1L WSe2 in contact with Mo(111) / r2SCAN+rVV10 / unrelaxed interfacial cleavage energy 1.29 J/m² / vertical separation dz at the interface 2.18 Å / WF of the contact 4.03 eV / sheet-induced vacuum level shift 0.162 eV
tetragonal V3B2(100) on top of tetragonal CuBSe2(110) / r2SCAN+rVV10 (remark: this method failed a lab check: work of separation) / work of separation 3.48 J/m²
Pnma YCuS2(101) on P4/nmm LaOF(101) / r2SCAN+rVV10 / work of separation 0.905 J/m² / shortest interatomic distance across the interface 1.90 Å / potential step due to the interface dipole 1.53 eV
interface between In(101) and thortveitite-type Sc2Si2O7(110) / r2SCAN+rVV10 / film–substrate separation 2.60 Å
Zn(0001) on YOF(0001) (rhombohedral oxyfluoride structure) / r2SCAN+rVV10 / film–substrate separation 2.74 Å
cubic BaF2(111)/rhombohedral SnSb2Te4(0001) interface / r2SCAN+rVV10 with HSE06 band edges / valence band offset of BaF2 with respect to SnSb2Te4 -4.22 eV / conduction band offset of BaF2 with respect to SnSb2Te4 4.39 eV
tetragonal TiAl(101) on top of rhombohedral Ga2O3(0001) / r2SCAN+rVV10 / shortest interatomic distance across the interface 2.11 Å / potential step due to the interface dipole 0.391 eV
α-GaGeTe(0001) on top of hexagonal MoTe2(0001) / r2SCAN+rVV10 / work of separation 0.241 J/m² / shortest interatomic distance across the interface 3.94 Å / potential step due to the interface dipole -0.0381 eV
β-Al0.5In0.5GaO3/β-Ga2O3 on β-Ga2O3(001) / a dielectric-dependent hybrid+SOC (remark: this method failed a lab check: barrier for holes) / valence band offset of β-Al0.5In0.5GaO3 with respect to β-Ga2O3 0.166 eV
hexagonal Re(0001) contact on orthorhombic BaGeO3(001) / r2SCAN+rVV10 with HSE06 band edges (remark: this method failed a lab check: a barrier's change between two metals on one substrate) / ΦBn 0.208 eV / ΦBp 5.30 eV
Mg(OH)2/MoxW1−xSe2 (x = 0.75) vdW heterojunction / r2SCAN+rVV10 with HSE06 band edges / conduction band offset of Mg(OH)2 with respect to Mo0.75W0.25Se2 2.81 eV
rutile RuO2(110) contact on X1-La2SiO5(010) / r2SCAN+rVV10 with HSE06 band edges (remark: this method failed a lab check: a barrier's change between two metals on one substrate) / ΦBn 4.08 eV / ΦBp 2.16 eV
MgB2O4 (space group C2/c) / r2SCAN / bulk modulus B0 166 GPa
fcc Cu(100) on top of cubic LiCl(100) / r2SCAN+rVV10 / shortest interatomic distance across the interface 2.68 Å / potential step due to the interface dipole 1.18 eV
P-3m1 MgO2H2(0001) on Fm-3m PbS(111) / r2SCAN+rVV10 / work of separation 0.208 J/m² / shortest interatomic distance across the interface 2.73 Å / potential step due to the interface dipole -0.836 eV
interface of In0.25Ga0.75As0.25Sb0.75 with InxAl1−xAs (x = 0.5), strained to InP (001) / HSE06+SOC / conduction band offset of In0.5Al0.5As with respect to In0.25Ga0.75As0.25Sb0.75 0.0105 eV / valence band offset of In0.25Ga0.75As0.25Sb0.75 with respect to In0.5Al0.5As 1.02 eV / calculated Eg(In0.25Ga0.75As0.25Sb0.75) 0.403 eV / calculated Eg(In0.5Al0.5As) 1.43 eV
SnS2 on GeH / r2SCAN+rVV10 (remark: unreliable, as it has next to no gap) / areal binding energy 8.24 meV Å⁻² / interfacial distance 2.66 Å / interface dipole barrier -0.0204 eV
orthorhombic Ta3N5(001) on top of rhombohedral RbLuS2(0001) / r2SCAN+rVV10 / work of separation 0.259 J/m² / shortest interatomic distance across the interface 3.17 Å / potential step due to the interface dipole 1.51 eV
Dy–AlAs(110) interface / r2SCAN with HSE06 band edges (remark: this method failed a lab check: a barrier's change between two contacts on one III–V crystal; this method failed a lab check: a barrier's change between two nitrides or other such compounds on Si or Ge; 4f levels left out) / ΦBn 0.811 eV / ΦBp 1.18 eV
interface of Ge with AlxGa1−xAs (x = 0.375), strained to GaAs (110) / HSE06+SOC (remark: this method failed a lab check: barrier for electrons) / conduction band offset of Al0.375Ga0.625As with respect to Ge 0.259 eV
Ti2GaGe3 (space group C222) / r2SCAN / volume per atom 16 Å³/atom
Ruddlesden-Popper Ca3Ti2O7(100) on top of tetragonal SrWO4(001) / r2SCAN+rVV10 / work of separation 1.15 J/m² / shortest interatomic distance across the interface 2.29 Å / potential step due to the interface dipole -1.47 eV
tetragonal Ni3P(110) contact on trigonal Ag2BaS2(10-11), lattice match 2 / r2SCAN+rVV10 with HSE06 band edges (remark: this method failed a lab check: a barrier's change between two metals on one substrate) / ΦBn 0.509 eV / ΦBp 1.48 eV
1L ZrS3 in contact with HfSiS / r2SCAN+rVV10 with HSE06 band edges (remark: this method failed a lab check: a barrier's change between two contacts, against spectra) / ΦBn 0.162 eV / ΦBp 1.86 eV